Computed values

We ran GFN1-xTB (tight binding) on SiSn [F4̄3m] and found that its GH is 24.47 GPa, its E_Hill is 65.09 GPa, its energy difference ΔE with respect to the P3m1 phase is 84.82 meV atom⁻¹, its Voigt-Reuss-Hill Poisson ratio ν_VRH is 0.330, its Vickers hardness (empirical model) is 3.695 GPa and its polycrystalline longitudinal sound velocity is 4.660 km s⁻¹. We ran PET-OMat-S (machine-learned potential) on hafnium zirconium nitride (HfZrN₂) [P6̄m2] and found that its GH is 140.7 GPa, its E_Hill is 352.4 GPa, its second-order elastic constant C11 is 450.5 GPa, its second-order elastic constant C12 is 143.7 GPa, its second-order elastic constant C13 is 117.0 GPa and its second-order elastic constant C33 is 478.9 GPa.